Simulation summary

compound, space group, case, method, result
Mg3Pt4Au2Ga2Bi, I4/mmm, -, r²SCAN, enthalpy of formation -0.60 eV/atom
CsKZnBe2Te4, C2/m, -, r2SCAN+rVV10, average surface energy γ_avg of the Wulff particle 0.31 J m⁻²; surface area fraction of the dominant form on the equilibrium crystal shape 30 %; equilibrium morphology flatness 1.05; elongation ratio of the Wulff shape 1.1; sphericity Ψ of the equilibrium particle shape 0.94; nanoparticle formation energy (size 5 nm) -0.684 eV/atom
Mg2Zr, P-3m1, (0001) surface, GGA-PBEsol, surface formation energy 0.73 J m⁻²
Ni3RhTe2, P4mm, -, r²SCAN, atomic volume 15.4 Å³ per atom
Hf4TiN5, R-3m, -, r²SCAN, incompressibility 278 GPa
KInGe4Se8S2, I-4, -, "derived from HSE06, and from the study of doping limits (r2SCAN+rVV10, against HSE06's band edges)", energy span from the hole-doping limit to the electron-doping limit 0.55 eV
YCu3Se3, Pnma, -, HSE06+D3, net spin moment 0.00 μ_B/atom
TlTaN2, Pbca, without spin polarization, r²SCAN, crystallographic density D_x 9.28 g/cm³; E_coh 5.60 eV/atom